DFT results

According to PBE0-D4//rev-vdW-DF2, solid Ga(C5H6ClO2)3 (C5H6ClO2 has SMILES CC(=O)C(Cl)=C(C)[O-]) (hypothetical molecular crystal built by substitution into the Al analogue's structure, C2/c, 2 f.u. per primitive cell) (remark: the same calculation in rev-vdW-DF2 missed its lab check on differences between like compounds) has a static-lattice sublimation energy of 136.4 kJ mol⁻¹, a subl. enthalpy (298 K, ΔE_static − 2RT approximation) of 131.4 kJ mol⁻¹ and a D4 London dispersion contribution to the sublimation energy (no vibrations) of 155.2 kJ mol⁻¹. At the LAK on r2SCAN geometries level, an O atom (bonded to 3 In and 1 Zn; 3.99 Å from the defect) at an O vacancy holding one H (charge +1; as H on metal; the missing O was bonded to 3 Ga and 1 Zn; nearest metals Ga at 2.1 Å, Zn at 2.2 Å, Ga at 2.4 Å, Ga at 2.5 Å and Ga at 3.1 Å) in a-InGaZnO4 at a low density of 5.53 g/cm³ (remark: such values missed their lab check; a learned potential made the glass; the structure isn't a minimum in HSE06) shows an electric quadrupole coupling constant C_Q of the O-17 nucleus of -2.39 MHz.